Calculations on WSe3 in P-421m (+0.8% biaxial strain in the (001) plane) with PBE+D3(BJ) yield a unit cell dimension a of 11.89 angstrom, a c-axis length of 3.841 angstrom, a density of 5.143 g/cm^3, a mean nearest-neighbour distance of 2.309 angstrom, a minimum distance from W to its nearest neighbors of 2.267 angstrom and a distance from W to its farthest first-shell neighbor of 2.438 angstrom.